B-Nb2O5, substitutional Fe on the Nb site (Fe_Nb)
functional: DFT-r2SCAN
remark: this charge state isn't settled
closest iron–oxygen distance, charge state +7: 1.60 Å
off-centre displacement of the Fe atom at charge +7: 1.09 Å
closest iron–oxygen distance, charge state +6: 1.62 Å
off-centre displacement of the Fe atom at charge +6: 0.79 Å
closest iron–oxygen distance, charge state +3: 1.69 Å
off-centre displacement of the Fe atom at charge +3: 0.67 Å